DFT results

## MAX-phase CGaTi2, (11-20) surface plane, 4.6 Å film
hybrid DFT (HSE06) results
remark: doubtful: it includes the strain energy of another functional's geometry
surface energy: 2.6 J/m²

## MnNi6Pd in P-6m2
OFR2 results
density of states within about 0.4 eV of the Fermi level: 1.179 states/eV per atom
spin polarisation near the Fermi level: -53.88 %
largest spin moment on one atom: 3.550 μB

## Cu2Se4SnTl2 in Fmm2, (110) surface plane, 8.0 Å film
DFT (r2SCAN) results
surface energy: 0.2 J/m²

## CuSn2SeS3 in R-3m, neutral Sn-on-S antisite, 28-atom cell, from the pure elements
r²SCAN+D3(BJ)-ATM results
formation energy: 1.6 eV

## BaOSb2Sr3 in I4mm
DFT-PBEsol results
hole mass (harmonic mean over directions): 0.220 m_e
shear modulus (Hill average): 25.90 GPa
Young's modulus (Hill average): 64.04 GPa
elastic constant C11: 84.50 GPa
elastic constant C12: 24.87 GPa

## BaAu2SnSb in I-4m2, (100) surface, 4.7 Å film
DFT (r2SCAN) results
work function: 3.5 eV

## CoCrRu2 in P4/mmm, neutral point defect V_Cr, 32-atom cell
DFT-PBEsol results
density of states within about 0.4 eV of the Fermi level: 1.192 states/eV per atom
largest spin moment on one atom: 0.000 μB

## Ca4Ga3Mg in P4/mmm, point defect Ge_Ga (site 1 of 3), 1 in 12
DFT (r2SCAN) results
substitution energy: -0.3 eV